Computed values

formula, symmetry, theory, result
AgCuZrS3, Pnma, r²SCAN, mean Bader charge (Ag) 0.46 e; mean Bader charge (Cu) 0.45 e; mean Bader charge (Zr) 2.15 e; mean Bader charge (S) -1.02 e
Se6 V1 Zr3, "R3̄, rhombohedral", r²SCAN, mean Bader charge (Zr) 1.86 e; mean Bader charge (V) 1.24 e; mean Bader charge (Se) -1.14 e
Al1 Hf1 Pd1, "P6̄2c, hexagonal", r²SCAN, mean Bader charge (Hf) 1.63 e; mean Bader charge (Pd) -2.69 e; mean Bader charge (Al) 1.06 e
TiFeSi, Pnma, r²SCAN, mean Bader charge (Ti) 1.35 e; mean Bader charge (Fe) -0.23 e; mean Bader charge (Si) -1.13 e
Ba3 Bi2 S7, "C2/m, monoclinic", r2SCAN+rVV10, mean Bader charge (Ba) 1.50 e; mean Bader charge (Bi) 1.16 e; mean Bader charge (S) -0.97 e
C3 Ga3 Mo4 V2, "C2/c, monoclinic", r²SCAN, mean Bader charge (V) 1.23 e; mean Bader charge (Mo) 0.83 e; mean Bader charge (Ga) -0.37 e; mean Bader charge (C) -1.56 e
Heusler TbPd₂Sn, -, r²SCAN, mean Bader charge (Tb) 1.60 e; mean Bader charge (Pd) -0.82 e; mean Bader charge (Sn) 0.04 e
La3NpO8, Cmcm, r²SCAN, mean Bader charge (La) 2.19 e; mean Bader charge (Np) 2.89 e; mean Bader charge (O) -1.18 e